formula  case  theory  isotropic ¹³C hyperfine coupling constant [MHz]  anisotropic ¹³C HFC A_aniso (A∥ = A_iso + 2A_aniso) [MHz]  local spin population from Voronoi analysis [electrons]
3C-silicon carbide  silicon–carbon divacancy (V_{Si}–V_{C}), 3C polytype, charge 0, spin 1, about C3v symmetry, nucleus: C with 4 Si at 1.88 to 1.91 Å, 2.98 Å from the atom with the most spin, mean of 3 alike  PBEsol on HSE06 geometries  5.14  1.51  0.028